DFT results

- InGaZnO4 in the amorphous phase, Zn atom (neighbours O at 1.86, 1.88 and 1.91 Å; nearest metal Zn at 2.74 Å; 2.52 Å from the defect) at an O vacancy (charge +2; the missing O was bonded to 1 In, 1 Ga and 2 Zn; nearest metals Zn at 1.9 Å, Ga at 2.1 Å, Zn at 2.5 Å, In at 3.0 Å and Ga at 3.1 Å): LAK on r2SCAN geometries (remark: such values missed their lab check; a learned potential made the glass) quadrupole coupling C_Q of ⁶⁷Zn 56.4 MHz, field-gradient asymmetry η 0.28